First-principles data

[PBEsol ΔSCF on r2SCAN geometries] 2H-WSe2 (space group P6_3/mmc), V_Se–Cl_Se complex, 2H polytype, at the measured lattice, charge -1, atom: Cl with 3 W at 2.43 to 2.45 Å, part of the defect (remark: such values missed their lab check, which had only other elements): ΔEB(Cl 2p) relative to Cl_Se (q = +1) = -0.95 eV